When InSc$_3$O$_6$ in R3, rhombohedral is calculated with r2SCAN, the effective mass of electrons is 0.61 m₀.
When N$_{i}^{×}$ in Ga$_2$InN$_3$ in P3m1, trigonal (24-atom cell) is calculated with PBEsol, the net spin magnetisation per cell is 1.042 Bohr magnetons and the max. atomic spin moment m$_s$ is 0.340 Bohr magnetons.
When Cd$_2$Hg$_4$S$_3$Te$_3$ in P3m1, trigonal is calculated with PBEsol, the compression modulus is 48 GPa.
When Va$_{Br}^{×}$ in rutile-type CaBr$_2$ (24-atom cell) is calculated with r2SCAN, the net spin magnetisation per cell is 0.999 Bohr magnetons and the max. atomic spin moment m$_s$ is 0.048 Bohr magnetons.
When ZrSiC$_2$ in P6$_3$mc, hexagonal is calculated with PBE (remark: doubtful: it includes the strain energy of another functional's geometry), the E$_f$ is -0.02 eV per atom.
When the (110) facet of rock-salt BaTe in Fm$\bar{3}$m, cubic (7.5 Å film) is calculated with HSE06, the calculated energy gap is 1.57 eV.
When the (100) facet of InGa$_4$As$_5$ in I$\bar{4}$, tetragonal (4.6 Å film) is calculated with r2SCAN, the CBM depth below vacuum is 4.25 eV.
We ran PBE on the (10$\bar{1}$0) facet of δ′-NbN in P6$_3$/mmc, hexagonal (10.2 Å film) and found that its density of states N(E) averaged over approximately E$_F$ ± 0.2 eV is 0.500 states/eV per atom.